DFT results

formula  symmetry  system  theory  remark  result
Si–N bond rupture upon HCl attack on the silicon nitride model compound SiF3-N(SiH3)2 in aqueous media  -  3 more waters included explicitly, 1 mol dm⁻³ etchant with its components already associated, proceeds associatively  B3LYP-D4/C-PCM  this method missed its lab check; ωB97M-V's Si-N barriers are far below those from measured etch rates  Gibbs energy rise at 25 °C (between the two points that set ωB97M-V's barrier) 52.2 kJ/mol
amorphous Al2O3 with 7.2 OH per 100 Å² of surface  -  (cyclopentadienyl)indium adsorbed, lateral cell area 1.11 nm², under 10 Pa of gas  transition-state theory on HSE06-D3(BJ)//r2SCAN+rVV10  not checked against measurements; one patch of a glass that a learned potential made; the adsorbed molecule has a nearly broken bond; the slab has a lower form  log10 of the equilibrium fractional coverage by the intact molecule, ignoring reactions (250 °C) -4.0
(101) surface of α-cristobalite SiO2 with a single-silanol density of 4.9 nm⁻²  -  C atom (in a molecule with no bond to the surface; bonded to H and 2 C) of intact adsorbed acetylacetone (enol), surface concentration Γ = 0.61 nm⁻²  HSE06 ΔSCF on r2SCAN+rVV10 geometries  its lab check passed, but had no case like this  core-level C 1s binding energy (from the vacuum level of the adsorbate-free surface, calibrated to one measured line) 290.34 eV
gaseous RhI4⁻  -  singlet, anion of: rhodium tetraiodide  ωB97X-D3(BJ)  a ground state's spin is unsure  zero-point energy 0.077 eV; lowest harmonic wavenumber 47 cm-1; highest harmonic wavenumber 263 cm-1
OH* on Mo(110) with C5H5 preadsorbed at 2.3 nm⁻²  -  slab area 1.75 × 10⁻¹⁴ cm² per cell  rev-vdW-DF2  -  shortest bond from adsorbate O to surface Mo 2.15 Å; O-H bond length within the adsorbate 0.97 Å
amorphous Si3N4 with 4.3 NH2 and 4.3 NH per nm², carrying the product of Mo(PhEt)2 → Mo(PhEt)* + PhEt  -  reaction Mo(PhEt)* + H2 → MoH(PhEt·H)*, 1.16 nm² of surface per supercell  optB88-vdW//r2SCAN+rVV10  not checked against measurements; a higher saddle may lie on the way; a lower path may exist; its edge-sharing tetrahedra may be unusually reactive; one patch of a glass that a learned potential made; other bonds change too; the precursor's own reaction is doubtful; the reference surface relaxed to a lower form; the slab has a lower form  transition-state energy (relative to the separated reactants) 1.71 eV; largest barrier from a minimum on the path itself 2.14 eV
a free-standing (112) film of 8 cation layers cut from tetragonal (P42/nmc) HfO2  -  indexed on a 3.6 × 3.6 × 5.2 Å cell, 2×1 cell, bare  one-shot HSE06 on r2SCAN+rVV10 orbitals and geometries  not checked against measurements; it may have no barrier to the lower form; only metastable; the k-mesh can miss a band edge  electron affinity (from the bulk band edge, mean of both faces) 1.62 eV
initially clean Al(111) after adsorption of 4.8 Br atoms per nm²  -  removal of one surface atom as AlBr2(g), periodic surface cell, 0.83 nm² in area  rev-vdW-DF2//r2SCAN+rVV10  not checked against measurements; a rebuilt layer, which a real surface needn't reach; an upper bound  removal energy (at the easiest site found, with any ligands taken from the surface) 2.40 eV
a-In–Ga–Zn–O with cation ratio In:Ga:Zn = 1:1:2  -  In atom (neighbours O at 2.02, 2.05, 2.10, 2.13 and 2.33 Å; nearest metal Ga at 3.04 Å; 5.16 Å from the defect) at an O vacancy (charge +1; the missing O was bonded to 1 In, 1 Ga and 2 Zn; nearest metals Zn at 1.8 Å, In at 2.0 Å, Zn at 2.3 Å, Ga at 2.5 Å and Zn at 3.2 Å)  HSE06 on r2SCAN geometries  a learned potential made the glass; it may ionize in a larger cell; this form is never the stable one in HSE06  net s spin on the atom (in its PAW sphere) 0.004 electrons; net p spin on the atom (in its PAW sphere) 0.002 electrons; net d spin on the atom (in its PAW sphere) 0.001 electrons
surface reaction CH3C(CH)CH3* → CH3C(C)CH3* + H* on the Al-terminated γ-TiAl(110) surface  -  -  rev-vdW-DF2  not checked against measurements  reaction energy (each species adsorbed separately) -0.48 eV
amorphous Ga-Zn oxide (Ga:Zn = 1:5)  -  O atom (bonded to 1 Ga and 2 Zn; 3.91 Å from the defect) at interstitial H (charge -1; as a hydroxyl; nearest metals Zn at 2.3 Å, Zn at 2.4 Å, Ga at 2.5 Å, Zn at 2.5 Å and Zn at 2.6 Å)  r2SCAN  such values missed their lab check; a learned potential made the glass; it may ionize in a larger cell; metals trap two of the electrons, and in HSE06 such forms are almost never as stable as charge +1; includes a lasting rearrangement of the glass  quadrupole coupling C_Q of ¹⁷O 5.03 MHz; field-gradient asymmetry η 0.63
the aqueous cleavage of the Si-B bond of SiH2(OH)-BH3⁻ (a cluster model of boron-doped silicon) by F⁻  -  3 further explicit waters, etchant at 1 mol/L, direct path with no adduct  DLPNO-CCSD(T)/CBS//B3LYP-D4 plus ωB97M-V/SMD solvation  this method missed its lab check; continuum solvation is poor at so high a charge  Gibbs energy of the reactant complex relative to the separated reactants (25 °C) 25.5 kJ/mol; Gibbs energy of the first transition state relative to the separated reactants (H transfer, 25 °C) 161.7 kJ/mol; Gibbs energy of the intermediate relative to the separated reactants (with the bond whole, 25 °C) 74.3 kJ/mol; Gibbs energy of the second transition state relative to the separated reactants (Si-F forms and Si-B breaks, 25 °C) 92.8 kJ/mol; Gibbs energy of the product complex relative to the separated reactants (25 °C) -60.1 kJ/mol
gaseous di-sec-butylamine (HNsBu2)  -  C atom (bonded to 2 H and 2 C; one of 2 alike), isolated molecule  r2SCAN+rVV10  -  shortest bond length C-H 1.09 Å; longest bond length C-H 1.10 Å; shortest bond length C-C 1.52 Å; longest bond length C-C 1.53 Å
perfect crystal of hcp Ru  -  strained in tension perpendicular to (10-12) at 0 K, lateral lattice vectors frozen, shear not allowed, minimal cell and hence no slip, tensile stress > 0  RPBE  -  normal stress (at 0% strain) -0.1 GPa; normal stress (at 3% strain) 14.5 GPa; normal stress (at 6% strain) 25.2 GPa; normal stress (at 9% strain) 32.2 GPa; normal stress (at 12% strain) 35.5 GPa; normal stress (at 13.5% strain) 35.6 GPa
4H-SiC  P63mc  interstitial C next to interstitial F, 4H polytype, charge -2, spin 1/2, about Cs symmetry, nucleus: F with 4 Si at 1.91 to 2.05 Å, part of the defect, 2.39 Å from the atom with the most spin  r2SCAN on HSE06 geometries  -  net spin on the atom (in its Voronoi cell) 0.003 electrons
CCN adsorbed on Ir(111)  -  -  rev-vdW-DF2  -  shortest bond from adsorbate C to surface Ir 2.03 Å; C-C bond length within the adsorbate 1.40 Å; C-N bond length within the adsorbate 1.17 Å
octafluorocyclobutane adsorbed on amorphous InGaZnO4 with 6.9 OH per nm²  -  molecular adsorption, coverage 0.86 nm⁻²  rev-vdW-DF2//r2SCAN+rVV10  not checked against measurements; one small patch, and a learned potential made the glass; the surface is metastable, as it has a lower form  adsorption energy (negative if bound) -0.41 eV
Ru interstitial in a-Nb2O5  -  lowest-energy site per supercell, averaged over supercells  HSE06 on r2SCAN geometries  not checked against measurements; a learned potential made the glass; charge or spin leaves the guest in some cells; an electronic state is unsure  transition level above valence band (+2/+1) 3.34 eV; transition level above valence band (+1/0) 3.44 eV
Ge(001)-(2×1) with all other surface sites capped by H  -  reaction GeH4(g) → GeH3* + H* (dissociative adsorption; GeH3 goes to the Ge atom and H to the Sn atom) at the two atoms of one dimer (bare Ge and bare Sn), slab model with a 2.56 nm² lateral cell  HSE06-D3(BJ)//r2SCAN+rVV10  r2SCAN+rVV10 missed its lab check on barriers  activation barrier (from the adsorbed state) 1.14 eV; transition-state energy (relative to the separated reactants) 0.65 eV; overall barrier (largest rise from any state to a later one) 1.14 eV
H at an interstitial site in amorphous In-Zn oxide (In:Zn = 1:3 at. ratio)  -  mean over samples  HSE06 (relaxed in HSE06) + transition-state theory with r2SCAN prefactors  a learned potential made the glass; the activation energy is too high, to judge by measurements  log10 of the defect's diffusivity in cm²/s (charge +1, at 100 °C) -18.9; log10 of the defect's diffusivity in cm²/s (charge +1, at 200 °C) -15.1; log10 of the defect's diffusivity in cm²/s (charge +1, at 300 °C) -12.7; log10 of the defect's diffusivity in cm²/s (charge +1, at 400 °C) -11.0
gas-phase ion-pair formation e⁻ + GeMe3(OAc) → GeMe2(OAc)⁺ + CH3⁻ + e⁻  -  -  B2GP-PLYP-D3(BJ)//ωB97X-D3(BJ)  not checked against measurements  thermochemical threshold energy at 0 K 9.16 eV
non-crystalline In-Ga oxide of metal composition In:Ga = 1:2  -  O atom (bonded to 2 In and 1 Ga; 2.87 Å from the defect) at interstitial H (charge -1; as H on metal; nearest metals In at 1.8 Å, Ga at 1.9 Å, Ga at 3.2 Å, In at 3.3 Å and Ga at 3.7 Å)  r2SCAN  not checked against measurements; a learned potential made the glass; usually not the lowest form at this charge; without the cell's charged background, about 0.2 eV higher per unit of positive charge; with the core hole its sign may differ  initial-state O 1s binding-energy shift (relative to its element's mean in the defect-free film) -0.44 eV; initial-state O 1s binding-energy shift (relative to the same atom without the defect) -0.26 eV
peroxide defect formed by hole self-trapping (charge state +2) in a-Ga2O3  -  residing within a few Å of an O atom with states at the top of the valence band, original first shell: Ga at 1.80, 1.87 and 2.13 Å  HISS  a learned potential made the glass; not checked against measurements, and a related check on crystals missed; a single hole may be bound too weakly; one site in one model  effective correlation energy U -1.65 eV
ZB indium phosphide  -  interstitial P, minimum-energy configuration at every charge state  r2SCAN  -  relaxation volume (charge +1, Fermi level at the valence band top) 23.1 Å³; relaxation volume (charge +1, Fermi level at the conduction band bottom) 36.7 Å³; slope of the formation energy with tensile biaxial strain in the (001) plane (charge +1, Fermi level at the valence band top, minimum over orientations) -159 meV/%; slope of the formation energy with tensile biaxial strain in the (001) plane (charge +1, Fermi level at the valence band top, maximum over orientations) 50 meV/%; slope of the formation energy with tensile strain under uniaxial stress along [110] (charge +1, Fermi level at the valence band top, minimum over orientations) -83 meV/%; slope of the formation energy with tensile strain under uniaxial stress along [110] (charge +1, Fermi level at the valence band top, maximum over orientations) 52 meV/%
free-standing (110) film of 14 cation layers cut from zinc blende (F-43m) ZnO  -  hkl relative to a 4.5 Å × 4.5 Å × 4.5 Å cell, unpassivated  LDA on r2SCAN+rVV10 geometries  not checked against measurements  surface energy (mean of both faces) 1.20 J/m²; energy relative to the bulk wurtzite (P63mc) phase 169.2 meV per cation; energy of the crystal that it was cut from relative to the bulk wurtzite (P63mc) phase 13.2 meV per cation; magnitude of the difference between its faces' vacuum levels 0.00 eV
a-In–Ga–Zn–O with cation ratio In:Ga:Zn = 1:3:6  -  Zn atom (bonded to 4 O; 3.58 Å from the defect) at interstitial H (charge -1; as H on metal; nearest metals Zn at 1.6 Å, Ga at 2.4 Å, Zn at 2.8 Å, Zn at 2.9 Å and Zn at 3.0 Å)  r2SCAN  such values missed their lab check; a learned potential made the glass; usually not the lowest form at this charge  quadrupole coupling C_Q of ⁶⁷Zn 32.5 MHz; field-gradient asymmetry η 0.15
ZrO2  Pca21  In on Zr's site  r2SCAN  -  distance from the In atom to its nearest neighbour, O (charge +1) 2.03 Å; displacement of the In atom from the lattice site (charge +1) 0.29 Å; distance from the In atom to its nearest neighbour, O (charge 0) 2.13 Å; displacement of the In atom from the lattice site (charge 0) 0.10 Å; distance from the In atom to its nearest neighbour, O (charge -1) 2.08 Å; displacement of the In atom from the lattice site (charge -1) 0.05 Å
sinoite (disilicon dinitride oxide)  -  Ru on the Si site  r2SCAN with HSE06 band edges  less sure for a partly filled d or f shell; a charge may not be stable; an unsure finite-size correction; the carriers may be the host's own; the host's gap may be too narrow  transition level above valence band (-3/-4) 6.36 eV; transition level below conduction band (-3/-4) 0.25 eV
wurtzite GaN  P63mc  interstitial W, charge +3, spin 1/2, about Cs symmetry, nucleus: W with 5 N at 1.97 to 2.49 Å and 1 Ga at 2.40 Å, part of the defect and with the most spin  DD-PBE0 on HSE06 geometries  transition-metal guests' couplings missed their lab check; much of the isotropic part may be the PAW potential's error; the PAW potential made test molecules' isotropic parts too large; the orbital term is left out, and may be large; the isotropic part lacks core polarization  isotropic ¹⁸³W hyperfine coupling a -168 MHz
pair of neutral K atoms in vacuum  -  lowest electronic state found, interaction energy divided by the bare nuclear Coulomb repulsion  scalar-relativistic r2SCAN  not checked against measurements  screening function (1.1 Å apart) 0.0147; screening function (1.2 Å apart) 0.0117; screening function (1.3 Å apart) 0.00919; screening function (1.4 Å apart) 0.00723; screening function (1.5 Å apart) 0.00565; screening function (1.6 Å apart) 0.00438
surface reaction CH2CHO_ads → CH2CO_ads + H_ads on single-crystal Cu(111)  -  -  r2SCAN+rVV10//rev-vdW-DF2  not checked against measurements  reaction energy (each species adsorbed separately) 0.86 eV
the aqueous half-reaction [SbCl2(OH)4]⁻ + 2 H⁺ + 2 e⁻ ⇌ [SbCl2(OH)2]⁻ + 2 H2O  -  -  r2SCAN-D4/SMD//B3LYP-D4 with no outer waters  the same calculation in ωB97M-V/SMD missed its lab check; the method's mean absolute error on like measurements is 0.26 V  standard reduction potential vs SHE 0.64 V